According to SevenNet-l3i5 (machine-learned potential), cubic AlPdSb (F-43m) has a longitudinal speed of sound in a polycrystal of 3.875 km/s, a transverse speed of sound in a polycrystal of 1.244 km/s and an elastic Debye temperature of 155.2 K.

At the MACE-MPA-0 (machine-learned potential) level, Ti6Al2O (Fm-3m) shows a longitudinal speed of sound in a polycrystal of 6.863 km/s, a transverse speed of sound in a polycrystal of 3.099 km/s and an elastic Debye temperature of 419.5 K.